Computed values

According to DFT-r2SCAN, tetragonal CaLa4Ga5 (P4/mmm) has an interband ε2 (0.5 eV) of 35, an interband ε2 (0.75 eV) of 31, an interband ε2 (1 eV) of 39, an interband ε2 (1.25 eV) of 42, an interband ε2 (1.5 eV) of 35 and an interband ε2 (2 eV) of 25.
According to DFT-r2SCAN, monoclinic Sr2Pd2Cu (C2/c) has an interband ε2 (0.5 eV) of 41, an interband ε2 (0.75 eV) of 35, an interband ε2 (1 eV) of 24, an interband ε2 (1.25 eV) of 18, an interband ε2 (1.5 eV) of 15 and an interband ε2 (2 eV) of 12.
According to DFT-r2SCAN, rhombohedral Hf2AlN (R-3m) has an interband ε2 (3 eV) of 17 and an interband ε2 (5 eV) of 5.8.
According to DFT-r2SCAN, tetragonal HfPd2Zn (P4/mmm) has an interband ε2 (0.5 eV) of 80, an interband ε2 (0.75 eV) of 38, an interband ε2 (1 eV) of 26, an interband ε2 (1.25 eV) of 14, an interband ε2 (1.5 eV) of 13 and an interband ε2 (2 eV) of 11.
At the DFT-r2SCAN level, hexagonal Hf2Fe3Si (P6_3/mmc) shows an interband ε2 (3 eV) of 17 and an interband ε2 (5 eV) of 7.8.
According to DFT-r2SCAN, tetragonal YPd2B2C (yttrium palladium borocarbide) (I4/mmm) has an interband ε2 (0.5 eV) of 21, an interband ε2 (0.75 eV) of 20, an interband ε2 (1 eV) of 16, an interband ε2 (1.25 eV) of 12, an interband ε2 (1.5 eV) of 9.1 and an interband ε2 (2 eV) of 8.4.
At the DFT-r2SCAN level, orthorhombic MnFeB (Cmcm) shows an interband ε2 (0.5 eV) of 58, an interband ε2 (0.75 eV) of 44, an interband ε2 (1 eV) of 38, an interband ε2 (1.25 eV) of 35, an interband ε2 (1.5 eV) of 30 and an interband ε2 (2 eV) of 24.
At the DFT-r2SCAN level, trigonal Pt3Ag2Au (P-3m1) shows an interband ε2 (3 eV) of 10 and an interband ε2 (5 eV) of 5.2.
At the DFT-r2SCAN level, Pr3Tl5 (Cmcm) shows an interband ε2 (0.5 eV) of 58, an interband ε2 (0.75 eV) of 45, an interband ε2 (1 eV) of 41, an interband ε2 (1.25 eV) of 31, an interband ε2 (1.5 eV) of 27 and an interband ε2 (2 eV) of 21.
At the DFT-r2SCAN level, NiPdGaAl (P4mm) shows an interband ε2 (0.5 eV) of 19, an interband ε2 (0.75 eV) of 8.5, an interband ε2 (1 eV) of 5.7, an interband ε2 (1.25 eV) of 5.3, an interband ε2 (1.5 eV) of 3.9 and an interband ε2 (2 eV) of 6.5.
At the DFT-r2SCAN level, tetragonal Pt2AuAl (P4/mmm) shows an interband ε2 (0.5 eV) of 28, an interband ε2 (0.75 eV) of 19, an interband ε2 (1 eV) of 20, an interband ε2 (1.25 eV) of 23, an interband ε2 (1.5 eV) of 22 and an interband ε2 (2 eV) of 15.
At the DFT-r2SCAN level, tetragonal La2MgAu3Ga4 (P-4m2) shows an interband ε2 (0.5 eV) of 48, an interband ε2 (0.75 eV) of 35, an interband ε2 (1 eV) of 24, an interband ε2 (1.25 eV) of 19, an interband ε2 (1.5 eV) of 18 and an interband ε2 (2 eV) of 17.
According to DFT-r2SCAN, hexagonal Zr6SiAs2 (P-62m) has an interband ε2 (3 eV) of 8.8 and an interband ε2 (5 eV) of 8.7.
At the DFT-r2SCAN level, La2Pt2Ge (Immm) shows an interband ε2 (3 eV) of 12 and an interband ε2 (5 eV) of 10.
According to DFT-r2SCAN, monoclinic Nb2W3B2 (C2/m) has an interband ε2 (0.5 eV) of 60, an interband ε2 (0.75 eV) of 51, an interband ε2 (1 eV) of 47, an interband ε2 (1.25 eV) of 40, an interband ε2 (1.5 eV) of 34 and an interband ε2 (2 eV) of 25.
According to r²SCAN+rVV10, La5As4Te (Immm) has an interband ε2 (0.5 eV) of 3.0, an interband ε2 (0.75 eV) of 0.73, an interband ε2 (1 eV) of 0.31, an interband ε2 (1.25 eV) of 0.29, an interband ε2 (1.5 eV) of 2.0 and an interband ε2 (2 eV) of 7.9.
According to DFT-r2SCAN, orthorhombic MgAg4 (Immm) has an interband ε2 (0.5 eV) of 77, an interband ε2 (0.75 eV) of 32, an interband ε2 (1 eV) of 12, an interband ε2 (1.25 eV) of 7.0, an interband ε2 (1.5 eV) of 4.4 and an interband ε2 (2 eV) of 2.9.
At the DFT-r2SCAN level, hexagonal Sc4C2SbS (P-6m2) shows an interband ε2 (0.5 eV) of 13, an interband ε2 (0.75 eV) of 17, an interband ε2 (1 eV) of 21, an interband ε2 (1.25 eV) of 9.5, an interband ε2 (1.5 eV) of 9.7 and an interband ε2 (2 eV) of 9.9.
According to DFT-r2SCAN, rhombohedral Ca3Pt7Si2 (R-3m) has an interband ε2 (3 eV) of 9.2 and an interband ε2 (5 eV) of 5.5.
According to DFT-r2SCAN, Mn2VAl (P4/mmm) has an interband ε2 (3 eV) of 20 and an interband ε2 (5 eV) of 9.2.
At the DFT-r2SCAN level, orthorhombic AgScSbS4 (Imma) shows an interband ε2 (3 eV) of 4.8 and an interband ε2 (5 eV) of 11.
At the DFT-r2SCAN level, monoclinic Hf4Zn2In5 (P2/m) shows an interband ε2 (0.5 eV) of 50, an interband ε2 (0.75 eV) of 37, an interband ε2 (1 eV) of 32, an interband ε2 (1.25 eV) of 31, an interband ε2 (1.5 eV) of 28 and an interband ε2 (2 eV) of 24.
According to DFT-r2SCAN, Hf6IrIn2 (P-62m) has an interband ε2 (3 eV) of 12 and an interband ε2 (5 eV) of 10.
At the DFT-r2SCAN level, rhombohedral ThHfCo2H6 (R-3m) shows an interband ε2 (0.5 eV) of 9.9, an interband ε2 (0.75 eV) of 14, an interband ε2 (1 eV) of 12, an interband ε2 (1.25 eV) of 7.7, an interband ε2 (1.5 eV) of 7.7 and an interband ε2 (2 eV) of 9.3.